Computed values

Within rev-vdW-DF2//r2SCAN+rVV10, the reaction RuO4 → RuO3* + O* at a full inhibitor layer of aniline (bound by aniline → C6H6N* + ½ H2; 1.9 per nm²), less one molecule per cell, on bare Ru(0001) (1.57 nm² cell) (remark: not checked against measurements; an unconfirmed saddle) is found to have a ΔE‡ relative to the separated reactants of -4.64 eV and an inhibitor-induced shift in transition-state energy (inhibited minus uninhibited surface, each at its best site) of -0.10 eV. The reaction [S]* + Hf(OtBu)4 → OtBu* + [S]Hf(OtBu)3* (Hf(OtBu)4 = tetrakis(tert-butoxo)hafnium) at a full inhibitor layer of butanethiol (bound by BuSH → C4H9* + S* + ½ H2; 2.7 per nm²) on clean (110) surface of tungsten (1.48 nm² cell) was studied in optB88-vdW//r2SCAN+rVV10 (remark: not checked against measurements), where its ΔE‡ relative to the separated reactants equals 1.35 eV, its transition-state energy relative to the adsorbed state equals 2.64 eV, its ΔE_rxn (separated reactants → adsorbed products) equals 0.83 eV and its reaction energy including product desorption, relative to the separated reactants equals 4.27 eV. Within HSE06-D3(BJ)//r2SCAN+rVV10, the reaction O-H* + MoO2Cl2 → O-MoO2Cl* + HCl at a full inhibitor layer of butylphosphonic acid (bound by BuPO3H2 + OH* → PC4H10O3* + H2O; 0.7 per nm²) on methylated a-SiO2 slab modeling SiOCH, bearing 2.8 Si-CH3 groups and 1.4 OH groups per nm² (1.45 nm² cell) (remark: not checked against measurements; an unconfirmed saddle; one patch of a glass that a learned potential made; the slab may have a lower form) is found to have a ΔE‡ relative to the separated reactants of 0.51 eV and a transition-state energy relative to the adsorbed state of 1.60 eV. The reaction [C2H3O2]* + MoOCl4 → Cl* + [C2H3O2]MoOCl3* at a full inhibitor layer of acetic acid (bound by AcOH + OH* → C2H3O2* + H2O; 5.4 per nm²), less one molecule per cell, on non-crystalline Al2O3 with 7.2 surface OH groups per square nanometer (1.11 nm² cell) was studied in HSE06-D3(BJ)//r2SCAN+rVV10 (remark: not checked against measurements; one patch of a glass that a learned potential made; the reference layer relaxed to a lower form; the slab has a lower form), where its ΔE‡ relative to the separated reactants equals 1.18 eV, its transition-state energy relative to the adsorbed state equals 2.21 eV and its ΔE_rxn (separated reactants → adsorbed products) equals 0.01 eV. The reaction Ru(EtCp)2 → C14H17Ru* + H* (by C-H scission, and then H2O leaves to the gas; Ru(EtCp)2 = bis(ethylcyclopentadienyl)ruthenium) at a full inhibitor layer of acetylacetone (enol) (bound by Hacac + OH* → C5H7O2* + H2O; 2.8 per nm²), less one molecule per cell, on Cu2O(100) with 5.6 bridging OH/nm² (model of native copper oxide) (1.43 nm² cell) was studied in HSE06-D3(BJ)//r2SCAN+rVV10 (remark: not checked against measurements), where its ΔE‡ relative to the separated reactants equals 0.58 eV, its transition-state energy relative to the adsorbed state equals 1.62 eV, its inhibitor-induced shift in transition-state energy (inhibited minus uninhibited surface, each at its best site) equals 0.13 eV, its ΔE_rxn (separated reactants → adsorbed products) equals -0.39 eV and its reaction energy including product desorption, relative to the separated reactants equals -0.24 eV. The reaction Mo(CO)6 → Mo(CO)5* + CO at a full inhibitor layer of methanesulfonic acid (bound by MeSO3H + NH2* → CH3SO3* + NH3; 3.4 per nm²), less one molecule per cell, on amorphous Si3N4 with 4.3 NH2 and 4.3 NH per nm² (1.16 nm² cell) was studied in optB88-vdW//r2SCAN+rVV10 (remark: not checked against measurements; its edge-sharing tetrahedra may be unusually reactive; one patch of a glass that a learned potential made; the slab has a lower form), where its ΔE‡ relative to the separated reactants equals 0.64 eV, its transition-state energy relative to the adsorbed state equals 1.50 eV, its inhibitor-induced shift in transition-state energy (inhibited minus uninhibited surface, each at its best site) equals 0.21 eV, its ΔE_rxn (separated reactants → adsorbed products) equals 0.19 eV and its reaction energy including product desorption, relative to the separated reactants equals 0.37 eV. Within r2SCAN+rVV10, the reaction HfCp(NMe2)3 → C11H22HfN3* + H* (by C-H scission; HfCp(NMe2)3 = (cyclopentadienyl)tris(dimethylamido)hafnium) at a full inhibitor layer of 1-octanethiol (bound by OctSH → C8H17S* + ½ H2; 6.1 per nm²) on clean (111) surface of copper (1.48 nm² cell) (remark: not checked against measurements; a structure isn't fully relaxed; a surface atom is drawn up, over an unknown barrier; from a constrained structure, not a true saddle; its electronic state is in doubt) is found to have a ΔE‡ relative to the separated reactants of 4.71 eV, a transition-state energy relative to the adsorbed state of 5.18 eV and an inhibitor-induced shift in transition-state energy (inhibited minus uninhibited surface, each at its best site) of 5.35 eV. Within r2SCAN+rVV10, the reaction MoCl5 → MoCl4* + Cl* at a full inhibitor layer of butanal (bound by butanal → C4H7O* + ½ H2; 5.6 per nm²) on bare TiN(100) (1.78 nm² cell) (remark: not checked against measurements; from a constrained structure, not a true saddle; the inhibitors move aside, over an unknown barrier; the top may be a constrained point on the way into the layer) is found to have a ΔE‡ relative to the separated reactants of -1.06 eV and an inhibitor-induced shift in transition-state energy (inhibited minus uninhibited surface, each at its best site) of 4.57 eV. Within r2SCAN+rVV10, the reaction GeCl2(g) → GeCl2* (addition to dangling bonds; the Ge atom bridges the two sites) at the two atoms of the upper terrace's last dimer (bare Si and bare Si) on clean Si(001)-2×1 with rebonded SB steps (4.73 nm² cell) (remark: this method missed its lab check on barriers; a lower path may exist; other bonds change too; the steps were kept buckled, though a level form with spins is lower in some methods) is found to have a ΔE_TS with reactants at infinite separation as reference of -1.11 eV and an activation energy for the back reaction of 0.64 eV. The reaction O-H* + Hf(MeCp)2Me(OMe) → O-Hf(MeCp)2Me* + MeOH (Hf(MeCp)2Me(OMe) = methoxo(methyl)bis(methylcyclopentadienyl)hafnium) at a full inhibitor layer of butylphosphonic acid (bound by BuPO3H2 + OH* → PC4H10O3* + H2O; 3.3 per nm²), less one molecule per cell, on amorphous HfO2 with 6.7 OH per nm² (1.19 nm² cell) was studied in optB88-vdW//r2SCAN+rVV10 (remark: not checked against measurements; from a constrained structure, not a true saddle; one patch of a glass that a learned potential made), where its ΔE‡ relative to the separated reactants equals -0.54 eV, its transition-state energy relative to the adsorbed state equals 0.86 eV and its inhibitor-induced shift in transition-state energy (inhibited minus uninhibited surface, each at its best site) equals 0.23 eV.